First-principles data

DFT (r2SCAN) predicts that Ca4Sn6AlZn (P1, no. 1) has a density of electronic states g(E) within roughly 0.4 eV on either side of the Fermi level of 0.435 states/eV per atom, a G_Hill of 16.20 GPa, an E_Hill of 43.45 GPa, a maximum phonon frequency at Γ (simulation cell) of 249.0 cm^-1, an energy of mixing ΔE_mix (reference states: Ca2Sn3Al and Ca2Sn3Zn, both in space group Cm) of 0.138 meV per atom and a Voigt-Reuss-Hill Poisson ratio ν_VRH of 0.341.
DFT (PBEsol) gives Cs3PS4 (I-43m, no. 217) a calculated energy band gap of 2.6 eV.
DFT (r2SCAN) gives L12 Ni3Sn (Pm-3m) (+3% biaxial strain in the (001) plane, other dimensions held) (remark: without LO-TO splitting) a highest-frequency Γ mode without LO–TO splitting of 230 cm^-1.
DFT (PBEsol) predicts that RbAlPH (P6_3mc, no. 186) (+1.5% biaxial strain in the (0001) plane) has a mean atomic volume of 22 Å3/atom.
HSEsol gives YScCu2O2Te2 (P4mm, no. 99) (on the lattice of YScCu2O2Se2) a calculated E_g (direct) of 2.576 eV.
SevenNet-0 (machine-learned potential) gives Ni2PbO4 (Fd-3m, no. 227) a mean atomic volume of 12 Å3/atom.
PET-OMAD-S (machine-learned potential) gives IrAgCuGa (F-43m, no. 216) (remark: without LO-TO splitting) a highest-frequency Γ mode without LO–TO splitting of 199 cm^-1.
PET-MAD-S 1.6 (machine-learned potential) gives CuAg7P4 (P-43m) a heat of formation of 0.2 eV/atom.
DFT (PBEsol) predicts that YNbS4 (I41/a) has a heat of formation of -1.3 eV/atom.
HISS gives ordered Ag2PbSTe1.5Se0.5 (P1, no. 1) a mean atomic volume of 30 Å3/atom.
r²SCAN+D3(BJ) predicts that ordered In0.25Al0.75Sb (P3m1, no. 156) (+3% biaxial strain in the (11-20) plane) has an E_strained − E_unstrained of 18.69 meV per atom and an average of the two in-plane principal stresses (tension taken as positive) of 3.184 GPa.
hybrid DFT (HSE06) predicts that Co2PtNi2 (C2/m, no. 12) has a net magnetic moment μ of 1.3 μB per atom.
DFT-LDA gives Y2TiAlC (P4/mmm) a transverse sound velocity v_t of the polycrystalline aggregate of 4.093 km s⁻¹ and an elastic-constant Debye temperature T_D of 502.9 K.
DFT (PBEsol) gives Ti4GaC2P (P-6m2, no. 187) a heat of formation of -1.0 eV/atom.
PET-OMAD-S (machine-learned potential) predicts that Cu2SiS3 (Imm2, no. 44) has a mean atomic volume of 17 Å3/atom.
PET-OMat-S+D3(BJ) (machine-learned potential) gives CGe2Si5 (I-42m, no. 121) (+2.25% shear strain between [110] and [001]) an E_strained − E_unstrained of 2.347 meV per atom and a tangential stress of 1.883 GPa.